HSE06 predicts that Si20S39 (P1) has a calculated band gap of 3.18 eV.
HSE06 gives VCoGa2 (No. 225) a calculated band gap of 0.00 eV.
r2SCAN+rVV10 gives Li3AlN2 (No. 206) a calculated band gap of 3.53 eV. Measurements on Li3AlN2 (Ia-3) find a band gap of 4.4 eV (cubic).
r2SCAN+rVV10 predicts that ordered Sn0.125Ge0.5Si0.375 (No. 38) has a calculated band gap of 0.21 eV.